We ran PBEsol on Na/Nb co-doped SrTiO3 perovskite (1 Na replacing Sr and 1 Nb replacing Ti per 8 f.u.) (one quasi-random cell, stress-free) (remark: not checked against measurements) and found that its ΔE vs. 0.875 SrTiO3 (perovskite) + 0.125 NaNbO3 (perovskite) is 24.4 meV per formula unit.